Within r2SCAN+rVV10, the reaction O-H* + SiMe2(OMe)2 → O-SiMe2(OMe)* + MeOH (first ligand exchange) on α-cristobalite SiO2(101) with 4.9 single silanols per nm² (1.63 nm² cell) is found to have a length of the new Si-O bond in the product of 1.65 Å and a length of the new H-O bond in the product of 0.97 Å.